First-principles data

When monoclinic FeNiGeSi (space group P21) is calculated with PBE, the formation energy is -0.3 eV/atom.
We ran PBEsol+D3(BJ) on Ga2Al2SbAs3 (space group Fmm2) and found that its calculated band gap is 0.5 eV.
We ran revPBE on monoclinic SnGeSc2Te5 (space group Cm) and found that its hole mass (harmonic mean over directions) is 0.219 m_e.
We ran r²SCAN on the (100) surface of MgZn4S5 (space group Imm2) (7.6 Å film) and found that its mean distance to the nearest neighbour is 2.288 Å, its distance between the film's outermost nuclei is 6.101 Å and its shortest distance between two atoms is 2.252 Å.